First-principles data

β-Si3N4, phosphorus–phosphorus defect pair (P_Si–P_Si), charge +1, spin 1/2, about C1 symmetry, nucleus: N with 2 P at 1.58 to 2.08 Å and 1 Si at 1.73 Å, 2.08 Å from the atom with the most spin by DD-PBE0 on HSE06 geometries (remark: this charge is never the stable one) => a_iso(¹⁴N) 131 MHz, ¹⁴N anisotropic hyperfine constant b (A∥ = a + 2b) 8.44 MHz, e²Qq/h (¹⁴N) -2.78 MHz, net spin within the atom's Voronoi cell 0.212 electrons